Computed values

crystal	symmetry	case	theory	remark	formation energy [eV per atom]
GaB₃N₂P₂	Cm	-	r²SCAN+D3(BJ)	doubtful: it includes the strain energy of another functional's geometry	-0.3
GaInAs2	P4/mmm	-	SCAN	doubtful: it includes the strain energy of another functional's geometry	0.2
TiTaSi₂	Pmm2	-	GGA-PBE	doubtful: it includes the strain energy of another functional's geometry	-0.4
HfCoSi₂	Pmmm	-	GGA-PBE	-	-0.4
BaPd₂CSe	P4mm	-	PET-MAD-S 1.6 (machine-learned potential)	-	-0.3
YSc4N5	C2/m	-	GGA-PBEsol	-	-2.0
Au₂NiIn	Pmmm	-	GGA-PBEsol	-	-0.1
OsPt₂	Immm	-	GGA-PBEsol	doubtful: it includes the strain energy of another functional's geometry	0.2
AuAlBr₄	R3̄m	-	PBE+D3(BJ)	-	-0.5
spinel GeFe₂O₄	-	-	GGA-PBEsol	doubtful: it includes the strain energy of another functional's geometry	-1.3
BaCaVO₄	I4mm	-	r²SCAN	doubtful: it includes the strain energy of another functional's geometry	-2.9
ScAlB2N4	P1	P1 order with 56% unlike pairs	optB86b-vdW	doubtful: it includes the strain energy of another functional's geometry	-1.4
Pd₃Ag₂Cu₇	P4̄m2	-	GGA-PBEsol	-	0.0
Ge2SbGaTe5	P3m1	-	LDA	-	-0.1
tetragonal strontium tin oxide	I4/mcm	-	GGA-PBE	-	-2.2
Co₄NiSi₁₀	R3̄m	-	GGA-PBEsol	-	-0.6